{"formula": "wurtzite GaN", "sg": "P63mc", "case": "Cd on Ga's site next to interstitial Li, in its lowest form at each charge", "xc": "HSE06", "remark": "it may have changed its form; not checked against measurements", "E_form(ε_biax = +2%) − E_form(ε_biax = 0), (001) plane, q = +1, E_F = E_V [meV]": -429}
{"formula": "B1 zirconium nitride", "case": "Fe substituting for Zr (Fe_Zr)", "xc": "PBEsol", "remark": "it may have changed its form; not checked against measurements", "change in defect formation energy at +2% biaxial strain in the (001) plane [meV]": 66}
{"formula": "aluminum nitride", "case": "Zn–Y defect pair (Zn_Al–Y_Al), global-minimum configuration found for each charge state", "xc": "HSE06", "remark": "a charge isn't stable at this strain; not checked against measurements", "E_form(ε_biax = +2%) − E_form(ε_biax = 0), (001) plane, q = +1, E_F = E_V [meV]": -606}
{"formula": "hafnon (hafnium silicate)", "case": "Si–N defect pair (Si_Hf–N_O), global-minimum configuration found for each charge state", "xc": "HSE06", "remark": "it may have changed its form; not checked against measurements", "E_form(ε_biax = +2%) − E_form(ε_biax = 0), (001) plane, q = +1, E_F = E_V [meV]": 437}